formula & space group & system & theory & result \\
\hline
ScAl$_3$ & #221 & random substitution of aluminum by copper, 2.9 per 100 lattice sites, or 4% of the Al sites & PBEsol & typical distance from Cu to the nearest Cu 5.17 Å; typical distance from Cu to the nearest Sc 2.89 Å; typical distance from Cu to the nearest Al 2.78 Å; typical distance from Sc to the nearest Sc 4.03 Å; typical distance from Sc to the nearest Al 2.86 Å; typical distance from Al to the nearest Al 2.86 Å \\
CoSi2 & Fm-3m & randomly placed Cu atoms on Co sites, 5.8 per 100 lattice sites, or 17% of the Co sites & PBEsol & typical distance from Cu to the nearest Cu 3.78 Å; typical distance from Cu to the nearest Co 3.75 Å; typical distance from Cu to the nearest Si 2.35 Å; typical distance from Co to the nearest Co 3.76 Å; typical distance from Co to the nearest Si 2.26 Å; typical distance from Si to the nearest Si 2.62 Å \\